First-principles data

θ-Al2O3 [C2/m], Si(Al) defect, charge 0, spin 1/2, on the Al site with 4 O at a mean 1.77 Å, about C1 symmetry, nucleus: O with 1 Si at 1.75 Å and 3 Al at 1.99 to 2.07 Å, 1.75 Å from the atom with the most spin | r2SCAN on HSE06 geometries (remark: this charge is never the stable one) | ¹⁷O NQCC -2.92 MHz | spin density integrated over the atom's Voronoi cell 0.076 electrons